Task: estimate the r2SCAN result for a free-standing 0.8 nm thick (100) film of CuAl2 (I4/mcm) (8 atomic layers, both faces Al-terminated and cut 1.09 Å above the next Al layer, with 3.5 H atoms/nm² adsorbed in an ordered layer on the top face) (remark: not checked against measurements).
Answer: surface binding energy per adsorbed H atom with respect to ½ H₂ (negative if favourable, not ZPE-corrected) -0.07 eV